Simulation summary

Task: estimate the PBE result for MnP-type NiSi [Pnma] (+1.12% shear strain between [100] and [010]).
Answer: avg. NN distance r_NN 2.287 angstrom, shortest Si–X distance (X in the first shell) 2.287 angstrom and largest Si–ligand distance in the first coordination shell 2.685 angstrom

Task: estimate the PBE result for orthorhombic Pt2Fe5Ru [Cmmm] ([100], [010] shear strain component = +0.75%).
Answer: avg. NN distance r_NN 2.628 angstrom, shortest Pt–X distance (X in the first shell) 2.630 angstrom and largest Pt–ligand distance in the first coordination shell 2.697 angstrom

Q: What does PBEsol give for α-quartz-type beryllium difluoride (+1.5% (0001) biaxial strain, out-of-plane dimension fixed)?
A: The avg. NN distance r_NN is 1.554 angstrom, the shortest Be–X distance (X in the first shell) is 1.554 angstrom and the largest Be–ligand distance in the first coordination shell is 1.557 angstrom.

Task: estimate the PBEsol result for an ultrathin sheet of manganese thiophosphate (lattice fixed to that of MnPSe3).
Answer: avg. NN distance r_NN 2.173 angstrom, vertical distance between the top and bottom atoms 3.125 angstrom and first-shell ⟨d⟩ at the S site 2.059 angstrom

Q: What does PBE give for monoclinic Ni2Pt2GeSi3 [Pm] (+2% (010) biaxial strain, out-of-plane dimension fixed)?
A: The avg. NN distance r_NN is 2.378 angstrom, the shortest Si–X distance (X in the first shell) is 2.300 angstrom and the largest Si–ligand distance in the first coordination shell is 2.773 angstrom.

Q: What does PBE give for trigonal V2Ta2CN3 [P3m1] (lattice fixed to that of Ta2Nb2CN3)?
A: The avg. NN distance r_NN is 2.188 angstrom and the average nearest-neighbor distance at the 6-coordinate V site is 2.188 angstrom.